Calculated properties

Q: What does HSE06 give for a Mg–H defect pair (Mg_Al–H_i) in θ-aluminium oxide (charge +1, spin 1/2, on the Al site with 6 O at a mean 1.93 Å, about C1 symmetry, nucleus: O with 3 Al at 1.77 to 1.87 Å, 2.63 Å from the atom with the most spin) (remark: HSE06, which gave the structure, may spread the hole too far)?
A: The l = 1 component of the spin population in the atom's PAW sphere is 0.050 electrons.